Simulation summary

Crystal & Space group & Functional & Result \\
\hline
La2ZnGa4Al3 intermetallic & P-4m2, No. 115 & r²SCAN & Ga–Al nearest-neighbor distance 2.50 Å; Zn–Ga nearest-neighbor distance 2.60 Å; La–Al nearest-neighbor distance 3.35 Å \\
Cs3As5O9 & P31m, No. 157 & r2SCAN shifted to the HSE06 gap & no(589 nm) 1.79; nc(589 nm) 1.76 \\
SrPdPuSe3 & Cmcm & r²SCAN & formation enthalpy -1.64 eV/atom \\
Sr2C2I & P-1, No. 2 & r2SCAN+rVV10 & DOS(EF) 0.24 per eV per atom \\
Mg3In2Sn4 intermetallic & C2/m, No. 12 & r²SCAN & mean Bader effective charge QB of Mg 1.44 e; mean Bader effective charge QB of In -0.34 e; mean Bader effective charge QB of Sn -0.91 e \\
cesium lithium cobalt bromide CsLiCoBr4 & P21/m, No. 11 & r2SCAN+U+rVV10 & volume 30.7 Å³ per atom \\
KCN4HO5 & Cc, No. 9 & r²SCAN & rate of change of the band gap with pressure -36.1 meV/GPa; theoretical band-gap deformation potential dE_g/d ln V 0.58 eV; theoretical volume deformation potential of the minimum direct band gap 0.68 eV; bulk modulus (K) 16.1 GPa \\
copper vanadium fluoride CuV2F12 & P-1, No. 2 & r2SCAN+rVV10 & B/G 1.57; longitudinal sound velocity 3.62 km s⁻¹; transverse sound velocity 2.12 km s⁻¹; average sound velocity 2.35 km s⁻¹; Debye temperature 306 K; minimum lattice thermal conductivity κ_min 0.84 W/(m·K) \\
sodium plutonium bromide NaPuBr4 & C2/m, No. 12 & r2SCAN+rVV10 & volume 32.9 Å³ per atom \\
Ti4WCo3 & P4/mmm & r²SCAN & L* 77; a* coordinate in CIELAB color space 0.00; colour coordinate b* -3; C* 3 \\
C2H16N2Na4O16P4Zn & P-1, No. 2 & r2SCAN+rVV10 & distance to the convex hull 81 meV/atom; E_coh 4.29 eV/atom; ρ 2.46 g/cm^3 \\
C8H10Br3NO8Pb & P-1, No. 2 & r2SCAN+rVV10 shifted to the HSE06 gap & direct absorption edge (α = 1 μm⁻¹) 4.04 eV; theoretical optical absorption onset relative to Eg 0.16 eV; direct absorption edge (α = 10 μm⁻¹) 4.30 eV; optical absorption coefficient for vertical transitions at a wavelength of 589 nm 0.00 per μm; theoretical maximum power conversion efficiency of a 0.5 μm thick solar cell from direct absorption 0.0 % \\